Calculated properties

bare Mo(110), reaction MoCl5 → MoCl4* + Cl* at a full inhibitor layer of FC6H4NH2 (bound by FC6H4NH2 → C6H5NF* + ½ H2; 2.6 per nm²), 1.54 nm² cell, gas at 10 Pa
functional: transition-state theory on r²SCAN+rVV10
remark: not checked against measurements; from a constrained structure, not a true saddle; other bonds change too; the inhibitors move aside, over an unknown barrier; with estimated vibrations
log10 of the reverse rate constant in s⁻¹ (400 °C): 9.9

MoO$_2$(acac)2-exposed amorphous Ta$_2$O$_5$ (4.7 OH·nm⁻²) carrying O-MoO$_2$(acac)* from reaction with O-H*, with Hacac released, reaction MoO2(acac)* + H2 → MoHO2* + Hacac, A = 1.27 nm² per cell
functional: r²SCAN+rVV10
remark: not checked against measurements; one patch of a glass that a learned potential made; the precursor's own reaction is doubtful; the reference surface relaxed to a lower form; the slab has a lower form
activation barrier (from the adsorbed state): 1.40 eV
transition-state energy (relative to the separated reactants): 1.28 eV
reaction energy (from the separated reactants to the adsorbed products): 0.08 eV
reaction energy (from the separated reactants to the separated products): 1.75 eV
desorption energy of the gaseous product: 1.67 eV

bare Ru(0001), tricarbonyl(trimethylenemethane)ruthenium adsorbed on a full inhibitor layer of CF3C2H4SH (bound by CF3C2H4SH → C3H4SF3* + ½ H2; 5.7 per nm²), less one molecule per cell,, 1.57 nm² cell, gas at 10 Pa
functional: transition-state theory on optB88-vdW//r²SCAN+rVV10
remark: not checked against measurements; the reference layer relaxed to a lower form; with estimated vibrations
log10 of the equilibrium fractional coverage by the intact molecule, ignoring reactions (250 °C): -6.4

(0001) facet of wurtzite-type ZnO bearing 5.6 bridging hydroxyl (OH) groups per square nanometer, reaction Mo(CO)6 → Mo(CO)5* + CO, A = 1.08 nm² per cell
functional: r²SCAN+rVV10
remark: the polar slab has an unscreened field
Bader charge of the reacting O atom at the transition state: -1.23 e
Bader charge of the reacting Mo atom at the transition state: 1.49 e
Bader charge of the reacting C atom at the transition state: 1.12 e

bare TiN(100), reaction [C2H3O2]* + Ru(EtCp)(NC4H4) → EtCp* + [C2H3O2]Ru(NC4H4)* (Ru(EtCp)(NC4H4) = (ethylcyclopentadienyl)(pyrrolyl)ruthenium) at a full inhibitor layer of acetic acid (bound by AcOH → C2H3O2* + ½ H2; 5.6 per nm²), 1.78 nm² cell
functional: rev-vdW-DF2//r²SCAN+rVV10
remark: not checked against measurements; from a constrained structure, not a true saddle
transition-state energy (relative to the separated reactants): 4.90 eV

amorphous HfO$_2$ with 6.7×10¹⁴ OH/cm², reaction C6H6O3P* + H* → C6H6 + HO3P* at a full inhibitor layer of phenylphosphonic acid (bound by PhPO3H2 + OH* → PC6H5O3* + H* + H2O; 3.3 per nm²), A = 1.19 nm² per cell
functional: transition-state theory on r²SCAN+rVV10
remark: this method missed its lab check on layers' densities and losses; one patch of a glass that a learned potential made; other bonds change too; the loss may only thin the layer
log10 of the net rate per site in s⁻¹, ignoring competing reactions (150 °C): -16.8
log10 of the net rate per site in s⁻¹, ignoring competing reactions (250 °C): -11.1
log10 of the net rate per site in s⁻¹, ignoring competing reactions (350 °C): -7.2
log10 of the net rate per site in s⁻¹, ignoring competing reactions (450 °C): -4.4

non-crystalline RuO$_2$ skin on Ru(0001) carrying 3.8 OH groups per nm² (native oxide of ruthenium, modelled), reaction Ru(EtCp)2 → C14H17Ru* + H* (by C-H scission; Ru(EtCp)2 = bis(ethylcyclopentadienyl)ruthenium) at a full inhibitor layer of acetic acid (bound by AcOH + OH* → C2H3O2* + H2O; 3.8 per nm²), A = 1.57 nm² per cell
functional: optB88-vdW//r²SCAN+rVV10
remark: not checked against measurements; its electronic state is in doubt; one patch of a glass that a learned potential made
reaction energy (from the separated reactants to the adsorbed products): -0.30 eV

clean (110) surface of tungsten, reaction SiH3(NSi2H6) → SiH3* + NSi2H6* at a full inhibitor layer of aniline (bound by aniline → C6H6N* + ½ H2; 2.7 per nm²), at a gas pressure of 10 Pa, in a 1.48 nm² simulation cell
functional: transition-state theory on r²SCAN+rVV10
remark: not checked against measurements; an unconfirmed saddle; other bonds change too; the product can fall back, so it assumes a further step that takes 1 s; the true top may be higher; with estimated vibrations
log10 of the net rate per site in s⁻¹, ignoring competing reactions (150 °C): 4.2
log10 of the net rate per site in s⁻¹, ignoring competing reactions (250 °C): 0.4
log10 of the net rate per site in s⁻¹, ignoring competing reactions (350 °C): -2.4

low-cristobalite SiO$_2$(101) carrying 4.9 Si-H moieties per nm², reaction Mo(PhEt)2 → Mo(PhEt)* + PhEt (Mo(PhEt)2 = bis(ethylbenzene)molybdenum), A = 1.63 nm² per cell
functional: HSE06-D3(BJ)//r²SCAN+rVV10
remark: r2SCAN+rVV10 missed its lab check on barriers; a lower path may exist; from a constrained structure, not a true saddle
activation barrier (from the adsorbed state): 2.54 eV
transition-state energy (relative to the separated reactants): 1.78 eV

hydroxylated rutile SnO2(110), with 4.7 terminal OH and 4.7 bridging OH per nm², reaction O-[C3H9Si]* + Ru(EtCp)2 → O-Ru(EtCp)* + [C3H9Si]EtCp (Ru(EtCp)2 = bis(ethylcyclopentadienyl)ruthenium) at a full inhibitor layer of (dimethylamino)trimethylsilane (bound by SiMe3(NMe2) + H* → SiC3H9* + C2H7N; 2.3 per nm²), less one molecule per cell,, 1.29 nm² cell
functional: r²SCAN+rVV10
remark: not checked against measurements; a product has no bond to the surface, and might desorb; may be too low, as electrons probably enter the slab's coarsely sampled conduction band; other bonds change too; sensitive to the slab's thickness
reaction energy (from the separated reactants to the separated products): 4.63 eV

Cl-terminated Si(100)-(2×1) (one Cl per dimer atom) vs. a-SiO$_2$ (4.1 OH/nm²), initial uptake of (1-ethyl-1,4-cyclohexadiene)(ethylbenzene)ruthenium with no inhibitor, P$_{prec}$ = 10 Pa
functional: transition-state theory on optB88-vdW//r²SCAN+rVV10 (no better than guessing on published processes)
remark: r2SCAN+rVV10 missed its lab check on sticking probabilities; first steps on ideal surfaces, not a film's selectivity; one patch of a glass that a learned potential made; the reference surface relaxed to a lower form; the slab has a lower form; this approach missed its lab check on selectivity; uptake on Cl-terminated Si may be too low; uptake on SiO2 is rough
log10 of the uptake rate on Cl-terminated Si over that on SiO2 (150 °C): -16.7

OH-terminated a-WO$_3$ (4.1 OH/nm²) as a model for tungsten native oxide, reaction O-H* + Ru(EtCp)2 → O-Ru(EtCp)* + EtCpH (Ru(EtCp)2 = bis(ethylcyclopentadienyl)ruthenium) at a full inhibitor layer of 3-hexyne (bound by hexyne + H* → C6H11*; 2.7 per nm²), less one molecule per cell,, at a gas pressure of 10 Pa, in a 1.46 nm² simulation cell
functional: transition-state theory on HSE06-D3(BJ)//r²SCAN+rVV10
remark: not checked against measurements; from a constrained structure, not a true saddle; one patch of a glass that a learned potential made; the separated products may be too high; with estimated vibrations
log10 of the net rate per site in s⁻¹, ignoring competing reactions (150 °C): -17.1
log10 of the net rate per site in s⁻¹, ignoring competing reactions (250 °C): -14.2
log10 of the net rate per site in s⁻¹, ignoring competing reactions (350 °C): -12.1

clean (0001) surface of cobalt, Mo(CO)6 adsorbed, A = 0.84 nm² per cell
functional: r²SCAN+rVV10
remark: a lower, reacted state exists
molecular adsorption energy (negative if bound): -2.48 eV

amorphous Al$_2$O$_3$ with 7.2×10¹⁴ OH/cm², reaction O-H* + MoO2(acac)2 → O-MoO2(acac)* + Hacac (MoO2(acac)2 = bis(acetylacetonato)dioxomolybdenum) at a full inhibitor layer of acetic acid (bound by AcOH + OH* → C2H3O2* + H2O; 5.4 per nm²), at a gas pressure of 10 Pa, in a 1.11 nm² simulation cell
functional: transition-state theory on optB88-vdW//r²SCAN+rVV10
remark: not checked against measurements; one patch of a glass that a learned potential made; the inhibitors move aside, over an unknown barrier; the reference layer relaxed to a lower form; the slab has a lower form; with estimated vibrations
log10 of the reverse rate constant in s⁻¹ (250 °C): 3.3
log10 of the reaction probability per collision (250 °C): -23.1

clean (111) surface of rhodium, reaction SiMe3(NMe2) → C5H14NSi* + H* (by C-H scission; SiMe3(NMe2) = (dimethylamino)trimethylsilane), A = 0.99 nm² per cell
functional: r²SCAN+rVV10
remark: r2SCAN+rVV10's magnetism here may be an artefact
Bader charge of the reacting Rh atom at the transition state: 0.04 e
Bader charge of the reacting C atom at the transition state: -0.91 e
Bader charge of the reacting H atom at the transition state: 0.04 e

(2×1)-reconstructed Si$_{0.5}$Ge$_{0.5}$(100) with each dimer atom capped by one H, reaction Ge-H* + MoCl5 → Ge-Cl* + MoHCl4, at a gas pressure of 10 Pa, in a 1.22 nm² simulation cell
functional: transition-state theory on r²SCAN+rVV10
remark: this method missed its lab check on sticking probabilities; one random arrangement of the alloy; with estimated vibrations
log10 of the prefactor of the reaction from the adsorbed state in s⁻¹ (250 °C): 12.1
log10 of the rate constant of the reaction from the adsorbed state in s⁻¹ (250 °C): 6.1

bare Cu(111), reaction [C8H17O3P]H* + Ru(EtCp)2 → [C8H17O3P]Ru(EtCp)* + EtCpH (Ru(EtCp)2 = bis(ethylcyclopentadienyl)ruthenium) at a full inhibitor layer of octylphosphonic acid (bound by OctPO3H2 → PC8H18O3* + ½ H2; 5.4 per nm²), less one molecule per cell,, 1.48 nm² cell, gas at 10 Pa
functional: transition-state theory on r²SCAN+rVV10
remark: not checked against measurements; from a constrained structure, not a true saddle; the reference layer relaxed to a lower form; with estimated vibrations
log10 of the prefactor of the reaction from the adsorbed state in s⁻¹ (250 °C): 13.9
log10 of the rate constant of the reaction from the adsorbed state in s⁻¹ (250 °C): -56.1

NH$_2$/H-terminated Si(100)-(2×1) (one of each per dimer, all NH$_2$ on the same side of the dimer row), reaction N-H* + HfCp(NMe2)3 → N-Hf(C5H5)(NMe2)2* + HNMe2 (HfCp(NMe2)3 = (cyclopentadienyl)tris(dimethylamido)hafnium), at a gas pressure of 10 Pa, in a 1.18 nm² simulation cell
functional: transition-state theory on optB88-vdW//r²SCAN+rVV10
remark: r2SCAN+rVV10 missed its lab check on sticking probabilities
log10 of the net rate per site in s⁻¹, ignoring competing reactions (150 °C): -1.0
log10 of the net rate per site in s⁻¹, ignoring competing reactions (250 °C): -1.7
log10 of the net rate per site in s⁻¹, ignoring competing reactions (350 °C): -2.3
log10 of the net rate per site in s⁻¹, ignoring competing reactions (450 °C): -2.6

Cu2O(100) with 5.6 bridging OH per nm² (a model of copper's native oxide), carrying the product of O-H* + MoO2(acac)2 → O-MoO2(acac)* + Hacac, reaction MoO2(acac)* + H2 → MoHO2* + Hacac, A = 1.43 nm² per cell
functional: optB88-vdW//r²SCAN+rVV10
remark: not checked against measurements; the precursor's own reaction is doubtful
activation barrier (from the adsorbed state): 1.24 eV
transition-state energy (relative to the separated reactants): 1.12 eV
reaction energy (from the separated reactants to the adsorbed products): 0.67 eV
reaction energy (from the separated reactants to the separated products): 1.58 eV
desorption energy of the gaseous product: 0.92 eV

H-passivated Ge(100)-2×1 with each dimer atom bonded to one H, reaction B2H6 → B2H5* + H* (with further changes of bonds), at a gas pressure of 10 Pa, in a 1.28 nm² simulation cell
functional: transition-state theory on optB88-vdW//r²SCAN+rVV10
remark: r2SCAN+rVV10 missed its lab check on sticking probabilities; a lower path may exist; other bonds change too; the product can fall back, so it assumes a further step that takes 1 s; with estimated vibrations
log10 of the net rate per site in s⁻¹, ignoring competing reactions (150 °C): -27.9
log10 of the net rate per site in s⁻¹, ignoring competing reactions (250 °C): -24.5
log10 of the net rate per site in s⁻¹, ignoring competing reactions (350 °C): -22.5
log10 of the net rate per site in s⁻¹, ignoring competing reactions (450 °C): -21.0

β-Si$_3$N$_4$(0001) with Cl and NH coverages of 6.0 and 6.0 nm⁻², reaction Cl* + Hf(NEtMe)4 → NEtMe* + HfCl(NEtMe)3 (Hf(NEtMe)4 = tetrakis(ethylmethylamido)hafnium), A = 1.50 nm² per cell
functional: rev-vdW-DF2//r²SCAN+rVV10
remark: not checked against measurements
reaction energy (from the separated reactants to the adsorbed products): -1.36 eV
reaction energy (from the separated reactants to the separated products): -0.78 eV
desorption energy of the gaseous product: 0.58 eV

amorphous MoO$_3$, OH coverage 4.1 nm⁻² (native MoOx model), tetrakis(dimethylamido)hafnium adsorbed on a full inhibitor layer of 3-hexyne (bound by hexyne + H* → C6H11*; 2.7 per nm²), less one molecule per cell,, at a gas pressure of 10 Pa, in a 1.46 nm² simulation cell
functional: transition-state theory on r²SCAN+rVV10
remark: not checked against measurements; one patch of a glass that a learned potential made; with estimated vibrations
log10 of the equilibrium fractional coverage by the intact molecule, ignoring reactions (250 °C): -5.7